Calculated properties

Q: What does HSE06 give for Zr7Mo in P4/mmm?
A: The E_f is 0.16 eV atom⁻¹.

Q: What does HSE06 give for HgCd2SSe2 in P3m1?
A: The E_f is -0.59 eV atom⁻¹.

Task: estimate the PET-OMAD-S (machine-learned potential) result for rhombohedral B₂PBi in R3m, no. 160.
Answer: E_f 0.40 eV atom⁻¹

Task: estimate the r²SCAN result for ScVB4 in P6/mmm.
Answer: E_f -0.88 eV atom⁻¹

Task: estimate the MACE-MPA-0 (machine-learned potential) result for orthorhombic LaCaSi₂ in Pmc2₁, no. 26.
Answer: E_f -0.65 eV atom⁻¹

Task: estimate the LDA result for monoclinic AlPt in C2/m, no. 12 (remark: doubtful: it includes the strain energy of another functional's geometry).
Answer: E_f -1.03 eV atom⁻¹
Experimentally, AlPt (P213) has a formation enthalpy of -47.95 kcal/mol (298 K).

Task: estimate the r²SCAN result for monoclinic MgGeO₃ in C2/m, no. 12.
Answer: E_f -2.39 eV atom⁻¹
When MgGeO3 (phase not stated) is measured, the formation enthalpy is -1208.3 kJ/mol (298 K).

Task: estimate the r²SCAN result for rhombohedral ScLaPS in R3m, no. 160.
Answer: E_f -2.04 eV atom⁻¹

Q: What does PET-MAD-S 1.6 (machine-learned potential) give for triclinic SnHgCuNaSSe₃ in P1, no. 1?
A: The E_f is -0.54 eV atom⁻¹.

Q: What does PET-OMAD-S (machine-learned potential) give for orthorhombic PdTa₂Si₂ in Immm, no. 71?
A: The E_f is -0.62 eV atom⁻¹.

Task: estimate the PET-OMat-S (machine-learned potential) result for InAl4N4As in R3m.
Answer: E_f -0.70 eV atom⁻¹

Q: What does GGA-PBEsol give for orthorhombic PbGe₂Si₅ in Pmm2, no. 25?
A: The E_f is 0.17 eV atom⁻¹.